Computed values

| Compound | Case | Functional | Remark | Result |
|---|---|---|---|---|
| organosilicate glass (SiCOH) with CH3/Si = 2/3 (Si27C18O45H54 model) | reaction Si-O + NH3 → Si-NH2 + H-O of one molecule with one Si-O bond, at one 1.64 Å bond picked for a low transition state, with the attacked Si bonded to 3 O and 1 C, and the leaving O to 2 Si at an angle of 130° to the bond, with the molecule beside it, before it reacts | r2SCAN+rVV10 | the glass is a bond-switching model | distance from the attacked Si to the leaving O 1.64 Å; distance from the attacked Si to the molecule's N 3.90 Å; distance from the molecule's N to the transferred H 1.02 Å; distance from the leaving O to the transferred H 3.39 Å |
| SiO2 glass of ordinary density modelled by the bond-switching method | reaction Si-O + H2O → Si-OH + H-O of one molecule with one Si-O bond, at one 1.6 Å bond picked as typical, with the attacked Si bonded to 4 O, and the leaving O to 2 Si at an angle of 156° to the bond, with the molecule beside it, before it reacts | r2SCAN+rVV10 | the glass is a bond-switching model | distance from the attacked Si to the leaving O 1.60 Å; distance from the attacked Si to the molecule's O 3.51 Å; distance from the molecule's O to the transferred H 0.97 Å; distance from the leaving O to the transferred H 3.84 Å |